Calculated properties

According to HSE06, Cd<sub>2</sub>Ni<sub>3</sub>Si [R-3m] has an elastic stiffness coefficient c<sub>33</sub> of 295.8 GPa, an elastic stiffness coefficient c<sub>44</sub> of 59.21 GPa, a Hill-averaged Poisson ratio of 0.306, a polycrystalline P-wave velocity of 5.121 km/s, a S-wave velocity of the polycrystalline material of 2.708 km/s and a θ<sub>D</sub> from the mean sound velocity of 377.2 K.